zinc-blende GaP (space group F-43m), Te on P's site next to a vacancy of Ga, charge -1, spin 1/2, about Cs symmetry, nucleus: P with 4 Ga at 2.36 to 2.38 Å, 3.79 Å from the atom with the most spin, mean of 2 alike
functional: HSE06 hybrid DFT
remark: the isotropic part lacks core polarization
³¹P principal hyperfine coupling constant (smallest in magnitude): 23.9 MHz
³¹P A-tensor principal component of second-largest magnitude: 24.9 MHz
³¹P A-tensor principal component of greatest magnitude: 78.3 MHz

indium phosphide, H_i–N_P complex, charge 0, spin 1/2, about C3v symmetry, nucleus: P with 4 In at 2.55 Å, 2.55 Å from the atom with the most spin, mean of 3 alike
functional: HSE06 hybrid DFT
remark: the isotropic part lacks core polarization
³¹P principal hyperfine coupling constant (smallest in magnitude): 94.7 MHz
³¹P A-tensor principal component of second-largest magnitude: 97.4 MHz
³¹P A-tensor principal component of greatest magnitude: 149 MHz